First-principles data

We ran HSE on the (N_O–N_O) defect complex in ordered Hf0.5Zr0.5O2 [Pc, #7] (polar orthorhombic phase, Hf and Zr in alternate (001) planes, charge -1, spin 1/2, on the O site with 2 Hf and 1 Zr at a mean 2.11 Å and the O site with 2 Hf and 2 Zr at a mean 2.19 Å, about C1 symmetry, nucleus: O with 2 Zr at 2.14 to 2.26 Å and 2 Hf at 2.15 to 2.25 Å, 2.79 Å from the atom with the most spin) (remark: this charge is never the stable one) and found that its a_iso(¹⁷O) is -11.2 MHz, its ¹⁷O anisotropic hfi parameter (A∥ − a)/2 is -4.20 MHz, its nuclear quadrupole coupling constant of ¹⁷O is -1.52 MHz, its η is 0.27, its Voronoi atomic spin population ρ is 0.025 electrons and its spin-up minus spin-down s occupation in the atom's PAW sphere is 0.001 electrons.
When the (Ga_Zr–Si_Zr) defect complex in monoclinic zirconium dioxide (charge 0, spin 1/2, about C1 symmetry, nucleus: O with 4 Zr at 2.15 to 2.36 Å, 2.51 Å from the atom with the most spin) is calculated with HSE (remark: a lower, rearranged state exists), the a_iso(¹⁷O) is -12.9 MHz, the ¹⁷O anisotropic hfi parameter (A∥ − a)/2 is -6.37 MHz, the nuclear quadrupole coupling constant of ¹⁷O is -0.84 MHz, the η is 0.30, the Voronoi atomic spin population ρ is 0.035 electrons and the spin-up minus spin-down s occupation in the atom's PAW sphere is 0.002 electrons.
When the (Ca_Al–Va_Al) defect complex in corundum (aluminum oxide) (charge -3, spin 1/2, about C1 symmetry, nucleus: O with 4 Al at 1.87 to 2.05 Å, 2.74 Å from the atom with the most spin) is calculated with DD-PBE0 on HSE06 geometries, the a_iso(¹⁷O) is -6.46 MHz, the ¹⁷O anisotropic hfi parameter (A∥ − a)/2 is -5.08 MHz, the nuclear quadrupole coupling constant of ¹⁷O is 1.73 MHz and the Voronoi atomic spin population ρ is 0.026 electrons.
We ran PBEsol on HSE06 geometries on the (Al_Si–Zr_Si) defect complex in α-quartz silicon dioxide [P3_221, #154] (charge 0, spin 1/2, about C1 symmetry, nucleus: O with 1 Si at 1.61 Å and 1 Al at 1.73 Å, 2.39 Å from the atom with the most spin) (remark: HSE06, which gave the structure, may spread the hole too far) and found that its a_iso(¹⁷O) is -19.7 MHz, its ¹⁷O anisotropic hfi parameter (A∥ − a)/2 is -44.2 MHz, its nuclear quadrupole coupling constant of ¹⁷O is 3.71 MHz and its Voronoi atomic spin population ρ is 0.279 electrons.
When the (N_O–Y_Hf) defect complex in m-hafnia (charge +3, spin 1/2, on the O site with 3 Hf at a mean 2.08 Å, about C1 symmetry, nucleus: O with 1 N at 1.34 Å, 2 Hf at 2.20 to 2.49 Å and 1 Y at 2.30 Å, 1.34 Å from the atom with the most spin) is calculated with r2SCAN on HSE06 geometries (remark: in a test radical the isotropic part was over 25% off the all-electron value), the a_iso(¹⁷O) is -27.4 MHz and the ¹⁷O anisotropic hfi parameter (A∥ − a)/2 is -29.7 MHz.
When the (Ca_Ga–Va_O) defect complex in beta-gallium(III) oxide (charge +3, spin 1, on the Ga site with 4 O at a mean 1.84 Å and the O site with 3 Ga at a mean 1.91 Å, about C1 symmetry, nucleus: O with 2 Ga at 1.91 to 2.07 Å and 1 Ca at 2.37 Å, with the most spin, mean of 2 alike) is calculated with r2SCAN on HSE06 geometries (remark: in a test radical the isotropic part was over 25% off the all-electron value), the a_iso(¹⁷O) is -49.5 MHz and the ¹⁷O anisotropic hfi parameter (A∥ − a)/2 is -57.3 MHz.
When Co on Ti's site in rutile TiO2 [P42/mnm] (charge +2, spin 3/2, about Cs symmetry, nucleus: O with 3 Ti at 1.87 to 2.14 Å, 2.72 Å from the atom with the most spin) is calculated with r2SCAN on HSE06 geometries (remark: a lower, rearranged state exists; in a test radical the isotropic part was over 25% off the all-electron value), the a_iso(¹⁷O) is -3.77 MHz and the ¹⁷O anisotropic hfi parameter (A∥ − a)/2 is 1.72 MHz.
We ran DD-PBE0 on HSE06 geometries on the (Al_Mg–Sc_Mg) defect complex in magnesia (charge +1, spin 1/2, about C2v symmetry, nucleus: O with 6 Mg at 2.08 to 2.13 Å, 3.62 Å from the atom with the most spin, mean of 4 alike) and found that its a_iso(¹⁷O) is -4.28 MHz, its ¹⁷O anisotropic hfi parameter (A∥ − a)/2 is -0.42 MHz, its nuclear quadrupole coupling constant of ¹⁷O is -0.30 MHz and its Voronoi atomic spin population ρ is 0.003 electrons.
When the (Zr_Y–O_i) defect complex in cubic yttria [Ia-3, #206] (charge 0, spin 1/2, on the Y site with 6 O at a mean 2.28 Å, about C1 symmetry, nucleus: O with 1 O at 2.17 Å, 1 Zr at 2.20 Å and 3 Y at 2.27 to 2.48 Å, 2.17 Å from the atom with the most spin) is calculated with PBEsol on HSE06 geometries (remark: this charge is never the stable one), the a_iso(¹⁷O) is -49.3 MHz, the ¹⁷O anisotropic hfi parameter (A∥ − a)/2 is -52.7 MHz, the nuclear quadrupole coupling constant of ¹⁷O is -4.75 MHz and the Voronoi atomic spin population ρ is 0.345 electrons.
We ran HSE on the (Zr_La–O_i) defect complex in hexagonal lanthana (charge 0, spin 1/2, about Cs symmetry, nucleus: O with 1 Zr at 2.02 Å, 1 O at 2.12 Å and 2 La at 2.47 Å, part of the defect, 2.12 Å from the atom with the most spin) (remark: this charge is never the stable one) and found that its a_iso(¹⁷O) is -80.1 MHz, its ¹⁷O anisotropic hfi parameter (A∥ − a)/2 is -72.4 MHz, its nuclear quadrupole coupling constant of ¹⁷O is -7.76 MHz, its η is 0.07, its Voronoi atomic spin population ρ is 0.458 electrons and its spin-up minus spin-down s occupation in the atom's PAW sphere is 0.013 electrons.
When the (Al_In–N_O) defect complex in cubic indium(III) oxide (charge +2, spin 1/2, on the In site with 6 O at a mean 2.19 Å, about C1 symmetry, nucleus: O with 1 Al at 1.96 Å and 3 In at 2.17 to 2.22 Å, 2.82 Å from the atom with the most spin) is calculated with DD-PBE0 on HSE06 geometries, the a_iso(¹⁷O) is -9.51 MHz, the ¹⁷O anisotropic hfi parameter (A∥ − a)/2 is -3.72 MHz, the nuclear quadrupole coupling constant of ¹⁷O is -1.26 MHz and the Voronoi atomic spin population ρ is 0.022 electrons.